Simulation summary

## β-Si3N4(10-10) with NH2 and NH coverages of 4.5 and 4.5 nm⁻², band of the Hf-Cl stretch of Cl bonded to Hf (the lower in wavenumber of 2 such; one mode per cell) at the reacting site after the step N-H* + HfCl4 → N-HfCl3* + HCl, 1.3 nm² surface cell
rev-vdW-DF2 results
remark: not checked against measurements; the product may have lower forms; less sure, as it couples to atoms that were held
IR band intensity per simulation cell (electric field along the surface normal): 0.2 km/mol

## α-cristobalite SiO2(101) with 4.9 single silanols per nm², band of the O-H stretch of weakly hydrogen-bonded OH bonded to Si (3 modes per cell) at the reacting site before the step O-HfBr3* + H2O → O-HfBr2(OH)* + HBr (earlier: HfBr4 binds at O-H and loses Br as HBr), 1.6 nm² cell
GGA-PBEsol results
remark: not checked against measurements
IR band intensity per simulation cell (electric field along the surface normal): 180 km/mol

## (110)-oriented silicon with hydrogen surface termination outside the reaction site, band of the bend of SiH bonded to Ge and two Si (2 modes per cell) beside the reacting site before the step SiH4(g) → SiH3* + H* (at two bonded surface atoms (bare Ge and bare Ge)), 1.3 nm² surface cell
GGA-PBEsol results
remark: not checked against measurements; rough, from few k-points
sum of the two in-plane components of the infrared intensity per cell: 510 km/mol